SrCa8Bi6 in R-3 / DFT-PBEsol / bulk modulus: 24 GPa
Ba₂Au₆Tl₅In in Pm / DFT-r2SCAN / bulk modulus: 50 GPa
Fe₅CoNi₄ in P4/mmm / MEAM (force field) / bulk modulus: 186 GPa
MgCuSiO4 in Imma / MACE-MPA-0 (machine-learned potential) / bulk modulus: 149 GPa
Ca4H2F2BrCl3 in Fmm2 / HSE06+D3(BJ) / bulk modulus: 50 GPa
Rb₂NiCl₅ in I4mm / DFT-r2SCAN / bulk modulus: 15 GPa
Ti2WRu in P4/mmm / MACE-MPA-0 (machine-learned potential) / bulk modulus: 180 GPa
SrRuPb₂O₆ in P2₁/c / SevenNet-l3i5 (machine-learned potential) / bulk modulus: 74 GPa
VMo in Pmmn / PET-OMat-S (machine-learned potential) / bulk modulus: 214 GPa
TaW₇ in P4̄m2 / PET-MAD-S 1.6 (machine-learned potential) / bulk modulus: 232 GPa
Cd2SnGePSb3 in P1 / PET-OMAD-S (machine-learned potential) / bulk modulus: 48 GPa
Ta2PtAl3 in P63/mmc / EAM (force field) (remark: doubtful: it relaxed to a cell whose proportions differ from the given one's by over 8%) / bulk modulus: 134 GPa